{"compound": "AgI₄MnNa", "space_group": "I-4", "method": "r2SCAN+U+rVV10 shifted to the HSE06 gap", "direct absorption onset at α = 1 μm⁻¹ [eV]": 3.78, "theoretical excess of the optical onset over the energy gap [eV]": 0.07, "direct absorption onset at α = 10 μm⁻¹ [eV]": 4.49, "α_direct at λ = 589 nm [per μm]": 0.00, "ideal solar conversion efficiency of a 0.5 micron thick PV cell without phonon-assisted absorption [%]": 0.3}
{"compound": "CuFeZn", "space_group": "I4mm", "method": "DFT-r2SCAN", "ΔEf [eV per atom]": 0.02}
{"compound": "Ga₅Pt₂", "space_group": "C2/c", "method": "DFT-r2SCAN", "average imaginary part of the interband relative permittivity (800–2500 nm)": 38}
{"compound": "IrMnPtTa", "space_group": "Pmmm", "method": "DFT-r2SCAN", "unscreened Drude plasma energy [eV]": 4.72, "lowest principal unscreened plasma frequency [eV]": 4.37, "fraction of incident sunlight absorbed by an opaque specimen [%]": 44, "daylight transmittance of a 10 nm film [%]": 14, "hyperbolic spectral bandwidth Δ(ħω) [eV]": 0.00, "average imaginary part of the interband relative permittivity (800–2500 nm)": 23}
{"compound": "Co₃MnO₈", "space_group": "P6₃mc", "method": "r2SCAN+U", "density of states effective mass for electrons [mₑ]": 13, "effective density of states in the conduction band at 300 K [cm⁻³]": 1.2e+21, "E(next same-spin CB) − E(lowest CB) [eV]": 0.00, "effective hole mass [mₑ]": 16, "hole density-of-states effective mass [mₑ]": 20, "effective density of states in the valence band at 300 K [cm⁻³]": 2.2e+21}
{"compound": "RbAuPuTe3", "space_group": "Cmcm", "method": "r2SCAN+rVV10", "theoretical band gap with SOC [eV]": 0.00}
{"compound": "CuGaMgRu", "space_group": "Pmmm", "method": "DFT-r2SCAN", "theoretical band gap [eV]": 0.00}
{"compound": "Al₂Ir₃Mo", "space_group": "P4/mmm", "method": "DFT-r2SCAN", "plasma frequency [eV]": 5.06, "root mean square (RMS) electron velocity on the Fermi surface [×10⁵ m/s]": 8.73, "ρ0λ product [×10⁻¹⁶ Ω m²]": 17.3, "minimum plasma frequency [eV]": 4.66, "max. plasma freq. [eV]": 5.25, "product of resistivity and electron mean free path along the most favourable axis [×10⁻¹⁶ Ω m²]": 15.9}
{"compound": "Lu5Ni2In4", "space_group": "Pbam", "method": "DFT-r2SCAN", "DOS(EF) [per eV per atom]": 0.51}
{"compound": "MgPt7Bi2P2", "space_group": "I4/mmm", "method": "DFT-r2SCAN", "volume-normalized absorption cross section of a small nanosphere in water (400–700 nm) [μm²/μm³]": 13, "volume-normalized absorption cross section of a small nanosphere in water (700–1350 nm) [μm²/μm³]": 4.2}
{"compound": "F₆IrNi", "space_group": "R-3", "method": "r2SCAN+U", "effective hole mass parallel to the ab plane [mₑ]": 9.3, "mh* along c [mₑ]": 8.4}
{"compound": "Na3B5O9·H2O", "space_group": "Pca21", "method": "r2SCAN + spin-orbit coupling", "r2SCAN+SOC band gap [eV]": 5.38}
{"compound": "CoFe₂", "space_group": "Cmmm", "method": "DFT-r2SCAN", "elastic constant C44 [GPa]": 139, "elastic constant C55 [GPa]": 71.9, "elastic constant C66 [GPa]": 134}
{"compound": "RbScGeS4", "space_group": "P21/m", "method": "r2SCAN + spin-orbit coupling", "r2SCAN+SOC band gap [eV]": 1.97}
{"compound": "GaTiF6", "space_group": "P-1", "method": "DFT-HSE06", "theoretical minimum vertical gap between the valence and conduction bands [eV]": 3.27}
{"compound": "Cu₂Pu", "space_group": "Imma", "method": "DFT-r2SCAN", "remark": "metallic, and in good metals electrons carry most of the heat", "Pugh ratio (K/G)": 2.83, "longitudinal wave velocity [km s⁻¹]": 3.25, "speed of sound (transverse waves) [km s⁻¹]": 1.59, "average sound velocity [km s⁻¹]": 1.79, "θD [K]": 204, "κ_min [W/m·K]": 0.53}
{"compound": "Cs₂I₆Se", "space_group": "Fm-3m", "method": "r2SCAN+rVV10", "principal EFG component Vzz at the Cs site [×10²¹ V/m²]": 0.00, "principal EFG component Vzz at the Se site [×10²¹ V/m²]": 0.00, "principal EFG component Vzz at the I site [×10²¹ V/m²]": 74.0, "I quadrupolar asymmetry parameter ηQ": 0.00, "abs(CQ) for I [MHz]": 1231, "highest I NQR frequency [MHz]": 369}
{"compound": "CaInIrZn", "space_group": "Cmc2₁", "method": "DFT-r2SCAN", "principal EFG component Vzz at the Ca site [×10²¹ V/m²]": -3.29, "Ca quadrupolar asymmetry parameter ηQ": 0.93, "abs(CQ) for Ca [MHz]": 3.24, "highest Ca NQR frequency [MHz]": 0.630, "principal EFG component Vzz at the Zn site [×10²¹ V/m²]": 4.17, "Zn quadrupolar asymmetry parameter ηQ": 0.34}
{"compound": "La₈PS₃Te₄", "space_group": "R-3m", "method": "r2SCAN+rVV10", "DOS(EF) [per eV per atom]": 0.35}
{"compound": "Ba₂F₆Mg", "space_group": "P-3m1", "method": "DFT-r2SCAN", "valence-band separation Ev1 − Ev2 [eV]": 0.11}
{"compound": "PdTe₂", "space_group": "Cmce", "method": "r2SCAN+rVV10", "average atomic basin volume of palladium from Bader analysis [Å3]": 18.0, "average atomic basin volume of tellurium from Bader analysis [Å3]": 29.6}
{"compound": "Ni₈SnZn₂", "space_group": "C2/m", "method": "DFT-r2SCAN", "elastic constant C46 [GPa]": -0.9}
{"compound": "PbPu(HF2)2F4", "space_group": "C2/m", "method": "r2SCAN shifted to the HSE06 gap", "RI at 589 nm (60° from the c axis)": 1.56, "refractive index at 589 nm for light polarized along b": 1.60, "n(589 nm) at 29° from the a axis": 1.63}
{"compound": "Rb3PmF6", "space_group": "P21/c", "method": "DFT-r2SCAN", "remark": "4f levels left out", "theoretical minimum vertical gap between the valence and conduction bands [eV]": 7.02}